{"compound": "W", "space_group": "Fm-3m", "method": "PW91", "remark": "doubtful: the cell is unstable against strain in DFT", "second-order elastic constant C11 [GPa]": 83.82, "second-order elastic constant C12 [GPa]": 402.7, "second-order elastic constant C44 [GPa]": -134.6}
{"compound": "HfSiC2", "space_group": "R3m", "method": "PBEsol", "remark": "doubtful: the cell is unstable against strain in DFT", "second-order elastic constant C11 [GPa]": 295.4, "second-order elastic constant C12 [GPa]": 98.86, "second-order elastic constant C13 [GPa]": 101.4, "second-order elastic constant C33 [GPa]": 376.5, "second-order elastic constant C44 [GPa]": -12.15}
{"compound": "GaB3N2As2", "space_group": "R3m", "method": "PET-OMat-S (machine-learned potential)", "second-order elastic constant C11 [GPa]": 109.4, "second-order elastic constant C12 [GPa]": 285.4, "second-order elastic constant C13 [GPa]": 54.62, "second-order elastic constant C33 [GPa]": 399.9, "second-order elastic constant C44 [GPa]": 95.49}
{"compound": "EuPdCdIn", "space_group": "F-43m", "method": "MACE-MPA-0 (machine-learned potential)", "second-order elastic constant C11 [GPa]": 54.70, "second-order elastic constant C12 [GPa]": 47.27, "second-order elastic constant C44 [GPa]": -8.46}
{"compound": "NaInO2", "space_group": "R-3m", "method": "PBE", "remark": "doubtful: the cell is unstable against strain in DFT", "second-order elastic constant C11 [GPa]": 144.2, "second-order elastic constant C12 [GPa]": 53.50, "second-order elastic constant C13 [GPa]": 36.78, "second-order elastic constant C33 [GPa]": 236.0, "second-order elastic constant C44 [GPa]": -24.52}
{"compound": "LaAlSe3", "space_group": "I-4m2", "method": "PET-OMat-S+D3(BJ) (machine-learned potential)", "remark": "doubtful: the cell is unstable against strain in DFT", "second-order elastic constant C11 [GPa]": 110.0, "second-order elastic constant C12 [GPa]": 46.04, "second-order elastic constant C13 [GPa]": 25.73, "second-order elastic constant C33 [GPa]": 112.8, "second-order elastic constant C44 [GPa]": -0.42}
{"compound": "Co5Ge2Si3", "space_group": "P4/mmm", "method": "SevenNet-l3i5 (machine-learned potential)", "second-order elastic constant C11 [GPa]": 211.0, "second-order elastic constant C12 [GPa]": 163.5, "second-order elastic constant C13 [GPa]": 188.0, "second-order elastic constant C33 [GPa]": 204.2, "second-order elastic constant C44 [GPa]": -37.46}
{"compound": "HfCoVSi2", "space_group": "I-4m2", "method": "SevenNet-0 (machine-learned potential)", "second-order elastic constant C11 [GPa]": 179.9, "second-order elastic constant C12 [GPa]": 184.7, "second-order elastic constant C13 [GPa]": 155.1, "second-order elastic constant C33 [GPa]": 267.8, "second-order elastic constant C44 [GPa]": 56.75}
{"compound": "BaCdF4", "space_group": "R-3m", "method": "SevenNet-0 (machine-learned potential)", "second-order elastic constant C11 [GPa]": 77.54, "second-order elastic constant C12 [GPa]": 73.16, "second-order elastic constant C13 [GPa]": 56.96, "second-order elastic constant C33 [GPa]": 105.8, "second-order elastic constant C44 [GPa]": 29.54}
{"compound": "SbAlPAs", "space_group": "P3m1", "method": "PET-MAD-S 1.6+D3(BJ) (machine-learned potential)", "remark": "doubtful: the cell is unstable against strain in DFT", "second-order elastic constant C11 [GPa]": 106.5, "second-order elastic constant C12 [GPa]": 37.51, "second-order elastic constant C13 [GPa]": 6.12, "second-order elastic constant C33 [GPa]": 41.88, "second-order elastic constant C44 [GPa]": -6.20}
{"compound": "β-Sn3N4", "space_group": "P63/m", "method": "WC", "remark": "doubtful", "second-order elastic constant C11 [GPa]": 6.37, "second-order elastic constant C12 [GPa]": 247.4, "second-order elastic constant C13 [GPa]": 70.54, "second-order elastic constant C33 [GPa]": 245.2, "second-order elastic constant C44 [GPa]": 36.48}
{"compound": "Pb2CGe", "space_group": "R3m", "method": "SevenNet-l3i5 (machine-learned potential)", "second-order elastic constant C11 [GPa]": 105.2, "second-order elastic constant C12 [GPa]": 18.08, "second-order elastic constant C13 [GPa]": -8.81, "second-order elastic constant C33 [GPa]": 40.94, "second-order elastic constant C44 [GPa]": -1.48}
{"compound": "AuCu2", "space_group": "Fm-3m", "method": "MACE-MPA-0 (machine-learned potential)", "remark": "doubtful: the cell is unstable against strain in DFT", "second-order elastic constant C11 [GPa]": 77.26, "second-order elastic constant C12 [GPa]": 93.65, "second-order elastic constant C44 [GPa]": -16.88}
{"compound": "IrSi (iridium monosilicide)", "space_group": "Pm-3m", "method": "r2SCAN", "remark": "doubtful: the cell is unstable against strain in DFT", "second-order elastic constant C11 [GPa]": 73.46, "second-order elastic constant C12 [GPa]": 371.2, "second-order elastic constant C44 [GPa]": 91.80}
{"compound": "TaNb2HfC3", "space_group": "R3m", "method": "MACE-MPA-0 (machine-learned potential)", "second-order elastic constant C11 [GPa]": 451.9, "second-order elastic constant C12 [GPa]": 172.0, "second-order elastic constant C13 [GPa]": 152.3, "second-order elastic constant C33 [GPa]": 359.4, "second-order elastic constant C44 [GPa]": -3.57}
{"compound": "PtCu5", "space_group": "R-3m", "method": "MACE-MPA-0 (machine-learned potential)", "second-order elastic constant C11 [GPa]": 86.43, "second-order elastic constant C12 [GPa]": 86.36, "second-order elastic constant C13 [GPa]": 90.61, "second-order elastic constant C33 [GPa]": 95.08, "second-order elastic constant C44 [GPa]": -5.10}
{"compound": "delta-ZrH2", "space_group": "Fm-3m", "method": "rev-vdW-DF2", "remark": "doubtful: the cell is unstable against strain in DFT", "second-order elastic constant C11 [GPa]": 101.1, "second-order elastic constant C12 [GPa]": 162.9, "second-order elastic constant C44 [GPa]": -25.82}
{"compound": "LuInTe2", "space_group": "I4/mcm", "method": "SevenNet-0 (machine-learned potential)", "second-order elastic constant C11 [GPa]": 15.91, "second-order elastic constant C12 [GPa]": 16.26, "second-order elastic constant C13 [GPa]": 14.06, "second-order elastic constant C33 [GPa]": 60.57, "second-order elastic constant C44 [GPa]": -8.56}
{"compound": "NbCu", "space_group": "R-3m", "method": "PET-OMat-S (machine-learned potential)", "second-order elastic constant C11 [GPa]": 156.0, "second-order elastic constant C12 [GPa]": 186.4, "second-order elastic constant C13 [GPa]": 94.43, "second-order elastic constant C33 [GPa]": 240.7, "second-order elastic constant C44 [GPa]": 41.81}
{"compound": "Sr3Mo2O9", "space_group": "R-3c", "method": "PET-MAD-S 1.6 (machine-learned potential)", "second-order elastic constant C11 [GPa]": 169.7, "second-order elastic constant C12 [GPa]": 66.61, "second-order elastic constant C13 [GPa]": 30.47, "second-order elastic constant C33 [GPa]": 150.0, "second-order elastic constant C44 [GPa]": -19.52}
{"compound": "TlBiTe2", "space_group": "R-3m", "method": "PW91", "second-order elastic constant C11 [GPa]": 60.24}
{"compound": "AgInO3", "space_group": "R3m", "method": "CHGNet 0.3.0 (machine-learned potential)", "second-order elastic constant C11 [GPa]": 139.9, "second-order elastic constant C12 [GPa]": 160.9, "second-order elastic constant C13 [GPa]": 105.1, "second-order elastic constant C33 [GPa]": 183.4, "second-order elastic constant C44 [GPa]": 38.42}
{"compound": "Ca3TiCAs2", "space_group": "P-6m2", "method": "MACE-MPA-0 (machine-learned potential)", "second-order elastic constant C11 [GPa]": 20.34, "second-order elastic constant C12 [GPa]": 62.55, "second-order elastic constant C13 [GPa]": 34.30, "second-order elastic constant C33 [GPa]": 82.97, "second-order elastic constant C44 [GPa]": 6.77}
{"compound": "Pt4Na7Sb", "space_group": "R3", "method": "PET-MAD-S 1.6 (machine-learned potential)", "second-order elastic constant C11 [GPa]": 21.86, "second-order elastic constant C12 [GPa]": 18.29, "second-order elastic constant C13 [GPa]": 18.43, "second-order elastic constant C33 [GPa]": 41.98, "second-order elastic constant C44 [GPa]": 6.88}
{"compound": "Ru4GeSi", "space_group": "P-6m2", "method": "SevenNet-0 (machine-learned potential)", "second-order elastic constant C11 [GPa]": 255.5, "second-order elastic constant C12 [GPa]": 311.2, "second-order elastic constant C13 [GPa]": 193.8, "second-order elastic constant C33 [GPa]": 314.9, "second-order elastic constant C44 [GPa]": 16.92}
{"compound": "RbCd2AsS", "space_group": "I-4m2", "method": "PBE", "remark": "doubtful: the cell is unstable against strain in DFT", "second-order elastic constant C11 [GPa]": 49.82, "second-order elastic constant C12 [GPa]": 19.37, "second-order elastic constant C13 [GPa]": 16.62, "second-order elastic constant C33 [GPa]": 71.07, "second-order elastic constant C44 [GPa]": -7.93}
{"compound": "AgCuPdSn", "space_group": "F-43m", "method": "PET-MAD-S 1.6 (machine-learned potential)", "second-order elastic constant C11 [GPa]": 100.0, "second-order elastic constant C12 [GPa]": 106.4, "second-order elastic constant C44 [GPa]": 44.32}
{"compound": "NiCuAl", "space_group": "F-43m", "method": "EAM (force field)", "second-order elastic constant C11 [GPa]": 115.0, "second-order elastic constant C12 [GPa]": 103.6, "second-order elastic constant C44 [GPa]": -3.24}
{"compound": "CdAu2Sn", "space_group": "F-43m", "method": "PET-OMat-S (machine-learned potential)", "second-order elastic constant C11 [GPa]": 61.78, "second-order elastic constant C12 [GPa]": 83.06, "second-order elastic constant C44 [GPa]": 1.72}
{"compound": "In6Se", "space_group": "R-3m", "method": "MACE-MPA-0 (machine-learned potential)", "second-order elastic constant C11 [GPa]": 9.59, "second-order elastic constant C12 [GPa]": 8.74, "second-order elastic constant C13 [GPa]": 9.77, "second-order elastic constant C33 [GPa]": 38.13, "second-order elastic constant C44 [GPa]": 3.92}
{"compound": "LiPt2Ge", "space_group": "Fm-3m", "method": "PBEsol", "remark": "doubtful: the cell is unstable against strain in DFT", "second-order elastic constant C11 [GPa]": 106.0, "second-order elastic constant C12 [GPa]": 206.8, "second-order elastic constant C44 [GPa]": 79.83}
{"compound": "LuFeTe3", "space_group": "Pm-3m", "method": "PET-OMat-S (machine-learned potential)", "second-order elastic constant C11 [GPa]": 31.20, "second-order elastic constant C12 [GPa]": 42.03, "second-order elastic constant C44 [GPa]": -8.48}